According to r²SCAN ΔSCF, an O atom (neighbours Zn at 2.04 Å (which has 4 O), In at 2.08 Å (5 O), Zn at 2.09 Å (4 O), In at 2.11 Å (5 O); 2.75 Å from the defect) at an O vacancy (charge 0; the missing O was bonded to 2 In and 1 Zn; nearest metals Zn at 1.7 Å, In at 1.8 Å, In at 2.2 Å, Zn at 2.7 Å and Zn at 3.1 Å) in InGaZnO4 in the amorphous state (remark: not checked against measurements; a learned potential made the glass) has a ΔBE(O 1s) relative to the O mean in the defect-free film of -0.36 eV.